Calculated properties

In2GaSe3 (C2/m)
functional: PBE+D3(BJ)
lattice constant a: 11.42 Å
lattice constant b: 4.014 Å
lattice constant c: 13.88 Å
density: 5.974 g/cm³
mean distance to the nearest neighbour: 2.595 Å
β of the conventional cell: 110.4 °

CdCl2-type NiCl₂, (0001) plane strained biaxially by -4.5%
functional: PBE+D3(BJ)
largest spin moment on one atom: 1.424 μB
energy relative to the unstrained cell: 33.33 meV/atom
mean in-plane stress, positive in tension: -6.199 GPa
experiment: unstrained NiCl2 (CdCl2 type, R-3m): ordered moment = 2.11 μB (for Ni)

RuNiCu (No. 156), using the CoNiCu cell parameters
functional: DFT (PBE)
density of states within about 0.2 eV of the Fermi level: 0.997 states/eV per atom

MoSi₇C₈ (No. 160)
functional: GFN1-xTB (tight binding)
density of states within about 0.4 eV of the Fermi level: 0.200 states/eV per atom

zinc blende AlAs
functional: DFT (PBE)
formation energy: -0.5 eV per atom
experiment: formation enthalpy = -0.603 eV/atom (298 K)

Hf2WMoN4 (C2/m)
functional: DFT (PBEsol)
formation energy: -1.0 eV per atom

SnSiO₄ (No. 30)
functional: MACE-MPA-0 (machine-learned potential)
bulk modulus: 136 GPa

Mn₂SeTe (No. 187), (0001) plane strained biaxially by -1.2%
functional: DFT (PBE)
remark: doubtful
density of states within about 0.2 eV of the Fermi level: 0.107 states/eV per atom

cubic HfO2 (Fm-3m), at 8 GPa
functional: DFT (PBEsol)
lowest optical phonon at the zone centre (negative if imaginary): 266.6 cm⁻¹
mean electronic relative permittivity: 5.215
experiment: HfO2 (phase not stated) at ambient pressure: electronic permittivity = 4 (refractive index squared)

Bi5Sb3 (R3m)
functional: r2SCAN+rVV10
remark: without LO-TO splitting
highest zone-center phonon frequency: 134 cm⁻¹

LaPdBiSb (No. 129)
functional: DFT (PBE)
density of states within about 0.2 eV of the Fermi level: 0.639 states/eV per atom

mu-Ta₇Fe₆
functional: DFT (PBE)
density of states within about 0.4 eV of the Fermi level: 0.993 states/eV per atom
spin polarisation near the Fermi level: -10.37 %
largest spin moment on one atom: 1.352 μB